Calculated properties

Within RPBE, W at the (10-11)[1-210] symmetric tilt grain boundary of hcp Ru (areal solute density 1/0.66 nm⁻²) (remark: the same calculation in r2SCAN missed its lab check) is found to have a segregation energy from a substitutional site in bulk Ru (negative if bound) (most stable site) of -0.19 eV.